First-principles data

compound, space group, system, functional, remark, result
Sc₅PdIn₄, No. 123, -, GGA-PBEsol, -, formation energy -0.58 eV/atom
Sr2CoH5, I4mm, -, GGA-PBEsol, -, volume 12.4 Å³/atom
BaBi2HfO6, R3, -, MACE-MPA-0+D3(BJ) (machine-learned potential), -, volume 16.4 Å³/atom
Sc₂OsNi, No. 123, -, HSE, -, volume 16.1 Å³/atom
GeBiSbTe₄, -, "freestanding sheet, +2.4% biaxial strain in its plane", PET-MAD-S 1.6 (machine-learned potential), -, "energy relative to the unstrained cell 6.426 meV/atom; mean in-plane stress, positive in tension 1.811 N/m"
In₂Al₄As₃Sb₃, No. 156, -, vdW-DF2, without LO-TO splitting, highest zone-center phonon frequency 317 cm-1
CsInBiH, P3m1, +2% biaxial strain in the (0001) plane, GGA-PBEsol, -, volume 32.7 Å³/atom
InGa₂TeSe₂, -, "freestanding sheet, +3% uniaxial strain in its plane, at right angles to a shortest lattice vector", DFT-LDA, -, mean electron effective mass 0.15 m_e
Sc₂Cr₂CSi₂, No. 12, at 12 GPa, r²SCAN, -, lattice constant a 10.10 Å; lattice constant b 3.401 Å; lattice constant c 6.545 Å; density 4.679 g/cm³; mean distance to the nearest neighbour 2.118 Å; shortest distance from Cr to its first shell of neighbours 1.849 Å
KNCO, R3m, -, HSE, -, mean electron effective mass 0.67 m_e
carbon bisulfide (CS₂), No. 136, at 6 GPa, DFT-LDA, -, calculated band gap 1.16 eV
Na₂SrSe₂, No. 164, -, r²SCAN, -, hole mass (harmonic mean over directions) 0.757 m_e